Benchmark for Tl2Mn(SeO4)2·6H2O (P21/c)

Density
- calculated, r2SCAN+U: 3.91 g/cm³
- expt.: 3.833 g/cm³ (single crystal, 293 K)